Calculated properties

- GeSiO4 (P-421m), Ga substituting for Ge, 1 in 4: DFT-r2SCAN ΔE$_{sub}$ 1.2 eV
- ordered Mg$_{0.6}$Zn$_{0.4}$O (Immm), indium atom occupying a zinc lattice site (In$_\text{Zn}$), 1 in 10: PBEsol+D3 (remark: doubtful: it includes the strain energy of another functional's geometry) ΔE$_{sub}$ 2.0 eV
- Cu$_3$Sn (P6$_3$/mmc), zinc atom occupying a tin lattice site (Zn$_\text{Sn}$), 1 in 6: DFT-r2SCAN ΔE$_{sub}$ -0.2 eV
- Zr$_{10}$Sn$_7$ (P-31m), arsenic atom occupying a tin lattice site (As$_\text{Sn}$) (6-fold site), 1 in 14: DFT-PBEsol ΔE$_{sub}$ -2.5 eV
- LuYO$_3$ (P3m1), calcium atom occupying a lutetium lattice site (Ca$_\text{Lu}$), 1 in 6: DFT-PBEsol (remark: doubtful) ΔE$_{sub}$ 4.2 eV
- MgO (Fm-3m), Sb substituting for Mg, 1 in 16: DFT-PBE (remark: doubtful: it includes the strain energy of another functional's geometry) ΔE$_{sub}$ 8.4 eV
- rock-salt PbTe, selenium atom occupying a tellurium lattice site (Se$_\text{Te}$), 1 in 16: DFT-PBEsol ΔE$_{sub}$ -0.2 eV
- GeTe (Cm), indium atom occupying a germanium lattice site (In$_\text{Ge}$), under -1.5% of biaxial strain in the (11-20) plane, 1 in 16: PET-MAD-S 1.6 (machine-learned potential) ΔE$_{sub}$ -0.6 eV
- SiO$_2$ (I-4), germanium atom occupying a silicon lattice site (Ge$_\text{Si}$), 1 in 12: DFT-r2SCAN (remark: doubtful: it includes the strain energy of another functional's geometry) ΔE$_{sub}$ 4.1 eV
- Ga$_3$AlAs$_3$Sb (Pm), germanium atom occupying an aluminum lattice site (Ge$_\text{Al}$), 1 in 4: PET-MAD-S 1.6 (machine-learned potential) ΔE$_{sub}$ 1.2 eV
- WSSe (P-6m2), arsenic atom occupying a selenium lattice site (As$_\text{Se}$), 1 in 8: DFT (LDA) (remark: doubtful: it includes the strain energy of another functional's geometry) ΔE$_{sub}$ 1.6 eV
- VTaC$_2$ (I4$_1$/amd), tungsten atom occupying a tantalum lattice site (W$_\text{Ta}$), 1 in 8: PET-OMat-S (machine-learned potential) ΔE$_{sub}$ 1.3 eV
- Ac$_2$O$_2$BrCl (P4mm), selenium atom occupying a chlorine lattice site (Se$_\text{Cl}$), 1 in 4: DFT-PBEsol ΔE$_{sub}$ 3.1 eV
- ordered Al$_{0.75}$Ga$_{0.25}$N (Pm-3m), titanium atom occupying a gallium lattice site (Ti$_\text{Ga}$), 1 in 4: DFT (LDA) (remark: doubtful: it includes the strain energy of another functional's geometry) ΔE$_{sub}$ -2.0 eV
- ordered HfSe$_{0.5}$Te$_{1.5}$ (P3m1), arsenic atom occupying a tellurium lattice site (As$_\text{Te}$) (site 3 of 3), 1 in 12: rVV10 ΔE$_{sub}$ 0.8 eV
- ordered ZrS$_{1.5}$Se$_{0.5}$ (P3m1), chlorine atom occupying a sulfur lattice site (Cl$_\text{S}$) (site 1 of 3), 1 in 12: PBE+D3(BJ) ΔE$_{sub}$ -0.3 eV
- ordered LaAl$_{1.5}$In$_{0.5}$ (Pmm2), germanium atom occupying an aluminum lattice site (Ge$_\text{Al}$) (next to 3 Al), 1 in 12: PBE+D3(BJ) (remark: doubtful: it includes the strain energy of another functional's geometry) ΔE$_{sub}$ -0.5 eV
- SrZn$_2$Sb$_2$ (P-3m1), germanium atom occupying an antimony lattice site (Ge$_\text{Sb}$), 1 in 12: PET-OMat-S (machine-learned potential) ΔE$_{sub}$ 0.6 eV
- HfTiN (Cmmm), zirconium atom occupying a hafnium lattice site (Zr$_\text{Hf}$), 1 in 8: DFT-r2SCAN (remark: doubtful: it includes the strain energy of another functional's geometry) ΔE$_{sub}$ 0.1 eV
- BaMg$_2$P$_2$ (P-3m1), silver atom occupying a magnesium lattice site (Ag$_\text{Mg}$), 1 in 12: PET-OMAD-S (machine-learned potential) ΔE$_{sub}$ 1.5 eV
- NaGa4 (I4/mmm), Cd substituting for Na, 1 in 5: DFT-PBE (remark: doubtful: it includes the strain energy of another functional's geometry) ΔE$_{sub}$ 1.2 eV
- Hf$_2$ZrBC$_2$ (P3m1), niobium atom occupying a zirconium lattice site (Nb$_\text{Zr}$), 1 in 4: PET-OMat-S (machine-learned potential) ΔE$_{sub}$ 0.1 eV
- InAlPSb (P1), Fe substituting for Al (site 3 of 3), 1 in 6: DFT-PBEsol (remark: doubtful: it includes the strain energy of another functional's geometry) ΔE$_{sub}$ 1.8 eV
- η2-AlCu (C2/m), cobalt atom occupying a copper lattice site (Co$_\text{Cu}$) (site 3 of 3), 1 in 15: DFT-PBE (remark: doubtful: it includes the strain energy of another functional's geometry) ΔE$_{sub}$ -0.7 eV
- HfTa$_4$C$_5$ (C2/m), phosphorus atom occupying a carbon lattice site (P$_\text{C}$) (next to 6 Ta), 1 in 15: DFT-PBE (remark: doubtful: it includes the strain energy of another functional's geometry) ΔE$_{sub}$ 1.7 eV
- PbSnSSe (P3m1), arsenic atom occupying a selenium lattice site (As$_\text{Se}$), 1 in 9: DFT (LDA) (remark: doubtful: it includes the strain energy of another functional's geometry) ΔE$_{sub}$ 0.9 eV
- ScGa$_2$AlN$_4$ (P-42m), yttrium atom occupying a scandium lattice site (Y$_\text{Sc}$), 1 in 4: DFT (LDA) ΔE$_{sub}$ 1.1 eV
- ZrNbC$_2$ (R-3m), manganese atom occupying a niobium lattice site (Mn$_\text{Nb}$), 1 in 7: DFT (LDA) (remark: doubtful: it includes the strain energy of another functional's geometry) ΔE$_{sub}$ 3.0 eV
- W$_2$Mo$_3$Si$_3$ (C2/c), aluminum atom occupying a silicon lattice site (Al$_\text{Si}$) (next to 4 Mo, 2 Si and 4 W), 1 in 12: DFT-r2SCAN ΔE$_{sub}$ 0.5 eV
- GaBSb$_2$ (R3m), selenium atom occupying an antimony lattice site (Se$_\text{Sb}$) (next to 3 B and 1 Ga), 1 in 14: PET-OMat-S (machine-learned potential) ΔE$_{sub}$ 0.6 eV
- ordered GaP$_{0.5}$As$_{0.5}$ (C2), selenium atom occupying a phosphorus lattice site (Se$_\text{P}$) (site 3 of 3), 1 in 9: DFT-PBEsol (remark: doubtful: it includes the strain energy of another functional's geometry) ΔE$_{sub}$ 0.5 eV
- CsCl (Pm-3m), bromine atom occupying a chlorine lattice site (Br$_\text{Cl}$), 1 in 16: DFT (LDA) ΔE$_{sub}$ 0.3 eV